Calculated properties

1. In4Se3S [R3m], +2% biaxial strain in the (0001) plane, other dimensions held: HSE06+D3(BJ) calculated band gap 0.9 eV